Calculated properties

| formula | symmetry | system | theory | result |
|---|---|---|---|---|
| monoclinic LiSrCaMg₂AlN₄ | P2₁/m | - | r2SCAN+U ΔSCF, scaled to measurement | estimated energy of Ce³⁺'s lowest 4f-5d absorption 1.89 eV |
| monoclinic Li₂Ta₅Ru₃Ir₃Al₂Sn₃ | C2 | - | r2SCAN meta-GGA | density 12.35 g/cm³; energy above competing phases 117 meV/atom; cohesive energy 6.12 eV/atom |
| orthorhombic Pb₂ZrO₆ | Pbcn | - | r2SCAN meta-GGA | density 8.35 g/cm³; energy above competing phases 24 meV/atom; cohesive energy 5.02 eV/atom |
| tetragonal NaAgZnGeO₄ | I4̄ | - | r2SCAN meta-GGA | bulk modulus 90 GPa |
| cubic IrPt₆AuSi₄ | P4̄3m | - | r2SCAN meta-GGA | net magnetic moment 0.00 μB/atom |
| Pt3PbSb2 | Cmcm | (010) surface | RPBE | adsorption energy of H by RPBE 0.03 eV |
| orthorhombic Ba₆Al₂TeO₁₂ | Fmmm | - | HSE06 hybrid DFT | computed band gap 4.00 eV |
| chalcopyrite-type CuPN₂ | - | - | r2SCAN meta-GGA | electronic permittivity by r2SCAN 6.09 |